C₃₂H₃₄N₂O₂Se₂ (space group P1̄) | rVV10 (remark: doubtful) | electron effective mass: 2.99 m0
Li₂BaSiO₄ (space group I4̄2m) | TASK (remark: doubtful: the result may have an error that comes from the set-up or the analysis) | electron effective mass: 1.00 m0